According to r2SCAN meta-GGA, an O atom (bonded to 1 In and 3 Zn at 1.92 to 2.18 Å) in amorphous In-Ga-Zn-O (In:Ga:Zn = 5:1:6) (defect-free, melt-quenched sample 2) (remark: such values missed their lab check; a learned potential made the glass) has a quadrupole coupling C_Q of ¹⁷O of -2.28 MHz and a field-gradient asymmetry η of 0.52. At the ωB97X-D3(BJ) level, gaseous Ta(OMe)4 (name: tetramethoxotantalum) shows a shortest Ta-O distance (center to ligand) of 1.899 Å, a longest Ta-O distance (center to ligand) of 1.915 Å, a smallest O-Ta-O angle of 92 degrees and a largest O-Ta-O angle of 148 degrees. According to PBEsol on HSE06 geometries, substitutional N on the O site paired with substitutional Al on the Zn site in indium gallium zinc oxide (InGaZnO₄) (P2/m, no. 10) (Ga and Zn ordered in rows, charge +1, spin 1/2, on the O site with 2 Ga and 2 Zn at a mean 2.03 Å, about Cs symmetry, nucleus: N with 1 Al at 1.91 Å and 2 Ga at 1.96 to 1.97 Å, part of the defect and with the most spin) has an isotropic ¹⁴N hyperfine coupling a of 23.1 MHz, an axial ¹⁴N hyperfine coupling b (A∥ = a + 2b) of 34.2 MHz, a quadrupole coupling eQVzz/h of ¹⁴N of 3.67 MHz and a net spin on the atom (in its Voronoi cell) of 0.732 electrons. At the B2GP-PLYP-D3(BJ)//ωB97X-D3(BJ) level, gaseous MoCl2(NCMe)2 (name: bis(acetonitrile)dichloromolybdenum) (remark: not checked against measurements) shows a vertical ionization energy of 6.62 eV and an adiabatic ionization energy of 6.14 eV. According to HSE06-D3(BJ)//r²SCAN+rVV10, the reaction Cl* + H* → HCl(g) (recombinative desorption) at the two atoms of one dimer (Ge-Cl and Ge-H) on otherwise clean Ge(001)-(2×1) surface (2.56 nm² supercell) (remark: not checked against measurements) has a reaction energy (to the separated products) of 1.90 eV, a reaction energy (to the adsorbed products, before desorption) of 1.58 eV and a desorption energy of the gaseous product of 0.32 eV. At the r²SCAN+rVV10//rev-vdW-DF2 level, the reaction Al(CH3)2(Cp)* → Al(CH3)2* + (Cp)* on Al-terminated γ-TiAl(110) (remark: the same calculation in rev-vdW-DF2 missed its lab check; only an estimate, as no saddle converged; the slab's lower magnetic state isn't used; further bonds break past the saddle) shows an activation barrier from the adsorbed reactant of 0.37 eV and an energy of the transition state relative to the gas-phase reactant of -0.92 eV. According to PBEsol ΔSCF on HSE06 geometries, an In atom (bonded to 3 O at 2.11 to 2.24 Å and 1 Zn at 2.76 Å; 1.6 Å from the defect's centre; 1.4 Å into the amorphous InGa3Zn2O8 from the interface) at an O vacancy (charge 0; 2.5 Å into the amorphous InGa3Zn2O8 from the interface) in a stack of amorphous InGa₃Zn₂O₈ capped with amorphous HfO₂ (remark: atoms' shifts narrowly missed their lab check; one small model of the interface) has a core-level In 3d binding-energy shift (relative to the mean line inside the amorphous InGa3Zn2O8 without the defect) of -0.13 eV, an initial-state part of the In 3d shift (relative to the mean line inside the amorphous InGa3Zn2O8 without the defect) of 0.39 eV and a final-state (screening) part of the In 3d shift (relative to the mean line inside the amorphous InGa3Zn2O8 without the defect) of -0.52 eV. According to one-shot HSE06 on r²SCAN+rVV10 orbitals and geometries, a substrate-free ZrO₂ film with a thickness of 6 cation layers, cut parallel to the (100) plane of the polar Pca21 crystal (top and bottom surfaces each with 2 adsorbed NH₃ per 26 Å² cell, polar direction c) (remark: not checked against measurements; sensitive to the arrangement of H; the k-mesh can miss a band edge) has an electron affinity (from the bulk band edge, mean of both faces) of -0.55 eV. At the PBEsol on r²SCAN+rVV10 geometries level, a (110) SrTiO₃/LaAlO₃ perovskite SL (repeat unit of 2 then 2 cation planes, zero applied stress, space group P2/m, axes a ≤ b of the pseudocubic cell) (remark: not checked against measurements) shows a mean Born effective charge of Sr along a of 2.56 e, a mean Born effective charge of Sr along b of 2.57 e, a mean Born effective charge of Sr along c of 2.56 e, a mean Born effective charge of La along a of 4.47 e, a mean Born effective charge of La along b of 4.49 e and a mean Born effective charge of La along c of 4.31 e. At the scalar-relativistic LDA level, the helium–tellurium neutral-atom pair in isolation (lowest state found, E(AB) − E(A) − E(B)) (remark: not checked against measurements) shows an interaction energy (0.1 Å apart) of 6962.3 eV, an interaction energy (0.125 Å apart) of 4810.8 eV, an interaction energy (0.15 Å apart) of 3512.9 eV, an interaction energy (0.2 Å apart) of 2096.5 eV, an interaction energy (0.25 Å apart) of 1352.0 eV and an interaction energy (0.3 Å apart) of 903.4 eV. According to r²SCAN on HSE06 geometries, substitutional P on the N site in beta-Si₃N₄ (charge +1, spin 1/2, on the N site with 3 Si at a mean 1.73 Å, about C3h symmetry, nucleus: Si with 3 N at 1.70 to 1.71 Å and 1 P at 2.12 Å, 2.12 Å from the atom with the most spin, mean of 3 alike) (remark: this charge is never the stable one) has a net spin on the atom (in its Voronoi cell) of 0.008 electrons. According to transition-state theory on HSE06-D3(BJ)//r²SCAN+rVV10, dimethylbis(methylcyclopentadienyl)hafnium adsorbed on H-terminated Si(100)-(2×1), one H per surface dimer atom (surface cell area 1.18 nm²) (remark: not checked against measurements; crowded by its periodic images) has a Arrhenius activation energy of molecular desorption (250 °C) of 0.65 eV, a log10 of the rate constant of molecular desorption in s⁻¹ (150 °C) of 9.7, a log10 of the rate constant of molecular desorption in s⁻¹ (250 °C) of 11.2, a log10 of the rate constant of molecular desorption in s⁻¹ (350 °C) of 12.2 and a log10 of the rate constant of molecular desorption in s⁻¹ (450 °C) of 12.9. According to LAK on r²SCAN geometries, an In atom (bonded to 5 O at 2.05 to 2.22 Å) in amorphous In-Ga-Zn-O (In:Ga:Zn = 5:1:3) (defect-free, melt-quenched sample 4) (remark: such values missed their lab check, which had only other elements; a learned potential made the glass) has a quadrupole coupling C_Q of ¹¹⁵In of 172 MHz. At the r²SCAN+rVV10 level, one Ar atom in non-crystalline Si₄O₅N₂ (one amorphous cell, at its Si8N4O4 ring bottleneck, nearest atom 1.83 Å from the center in the gas-free matrix, minimum penetrant–matrix distance Ar–O 2.45 Å) (remark: a learned potential made the glass) shows a length of the hop over the barrier of 5.1 Å, a largest net move of an atom of the glass in the hop over the barrier of 0.3 Å, a barrier of that single hop from its shallower side (at coarser settings) of 1.97 eV and a barrier of that single hop from its deeper side (at coarser settings) of 2.97 eV. At the PBEsol + Kubo-Greenwood level, Pt₂Al₃ (amorphous) (quenched from the liquid, stationary atoms) (remark: the same calculation in r2SCAN missed its lab check on glasses; a learned potential made the glass) shows a residual resistivity of 150 μΩ cm. According to r²SCAN+rVV10, HfCl4 adsorbed on a full inhibitor layer of bis(dimethylamino)dimethylsilane (bound by SiMe2(NMe2)2 + H* → SiC4H12N* + C2H7N; 2.1 per nm²) on amorphous SiO₂ with 4.1×10¹⁴ OH/cm² (surface cell area 1.45 nm²) (remark: not checked against measurements; one patch of a glass that a learned potential made; the slab has a lower form) has a molecular adsorption energy (negative if bound) of -1.10 eV. At the r²SCAN+rVV10 level, Si₂H₆ adsorbed on the clean p(2×2) Si₀.₅Ge₀.₅(100) surface with buckled dimers (undissociated, 0.82 molecules/nm²) (remark: one random arrangement of the alloy; at best metastable, as a reacted form is lower in r2SCAN+rVV10) shows a vacuum level shift on adsorption of -0.47 eV. At the rev-vdW-DF2 on r²SCAN+rVV10 geometries level, the reaction Si-C + H2 → Si-H + H-C of one molecule with one Si-C bond in Si₄₀O₄₀N₁₈C₁₀H₁₄ model of amorphous SiOCN with 11 at.% hydrogen (at one 1.99 Å bond picked for a low transition state, with the attacked Si bonded to 2 O, 1 N and 1 C, and the leaving C to 4 Si at angles of 101°, 109° and 119° to the bond) (remark: not checked against measurements; the glass is a bond-switching model) shows an energy of the molecule beside the bond before it reacts (relative to the free gas and the empty glass) of -0.15 eV. At the RPBE//rev-vdW-DF2 level, the reaction Rh(hfac)(CO)2(g) + 4 H2(g) → Rh(s) + 3/2 CF3CHO(g) + 5/2 CO(g) + 3/2 CH4(g) + 3/2 HF(g) (hfac: hexafluoroacetylacetonate) (remark: this method missed its lab check, putting depositions too far uphill) shows an electronic reaction energy of -0.76 eV, a reaction free energy with each gas at 1 bar (200 °C) of -2.42 eV, a reaction free energy with each gas at 1 bar (300 °C) of -2.84 eV and a reaction free energy with each gas at 1 bar (400 °C) of -3.24 eV. According to r²SCAN-D4//PBE0-D3(BJ), the gas-phase reaction cyclo[C(CH2CH3)CH2CH2CHCHCH] → cyclo[C(CHCH3)CH2CHCHCHCH] + H2 (remark: not checked against measurements) has a reaction enthalpy at 298 K of 97.7 kJ/mol. At the a collision-limit estimate on CCSD(T)//PBE0-D3(BJ) level, the gas-phase reaction Cr(CO)5(PH3) → Cr(CO)5 + PH3 (remark: not checked against measurements; the program warned about an electronic state) shows a log10 of an upper bound on the high-pressure rate constant in s⁻¹ (200 °C) of 1.1, a log10 of an upper bound on the high-pressure rate constant in s⁻¹ (300 °C) of 4.1 and a log10 of an upper bound on the high-pressure rate constant in s⁻¹ (400 °C) of 6.2. According to harmonic transition-state theory on RPBE//rev-vdW-DF2, the reaction SiN(CH₃)₂* + H* → HN(CH₃)₂* + Si* on Si-terminated tetragonal WSi₂(112) (remark: the saddle is only one stage's, and another may be higher; DFT didn't follow the whole path) has a log10 of the forward rate constant in s⁻¹ (200 °C, per site at unit coverages) of 1.8, a log10 of the forward rate constant in s⁻¹ (300 °C, per site at unit coverages) of 3.8, a log10 of the forward rate constant in s⁻¹ (400 °C, per site at unit coverages) of 5.2 and a log10 of the backward rate constant in s⁻¹ (300 °C, per site at unit coverages) of 3.5. According to RPBE//rev-vdW-DF2, Ir(111) with adsorbed CH₂NCH₂ (remark: the same calculation in rev-vdW-DF2 missed its lab check) has a formation energy (against CH4(g), NH3(g) and H2(g)) of 3.16 eV. According to RPBE on r²SCAN+rVV10 geometries, one V atom on defect-free freestanding single-layer 1T-PtSe₂ (remark: not checked against measurements; a trap on the path costs more to leave) has a barrier to pass through the sheet from where it lands of 0.28 eV.